1. stannite Cu2ZnGeSe4 in I-42m, on the HSE06 structure: G0W0 and the Wannier-Mott model, for the lowest exciton, which may be dark or indirect (remark: with the binding by the Wannier–Mott model) calculated optical gap E_opt 0.69 eV; vs experimental value: Cu2ZnGeSe4 (tetragonal): band gap 1.63 eV